Calculations on SiSn (P63mc) with CHGNet 0.3.0 (machine-learned potential) yield an average volume per atom of 27.7 A^3/atom. Calculations on Nb5P6 (P63/mcm) with PBE yield an average volume per atom of 17.0 A^3/atom.